DFT results

1. tetragonal silicon disulfide, sheared by +2.25% between the [110] and [001] axes: HSE12 theoretical band gap 4.54 eV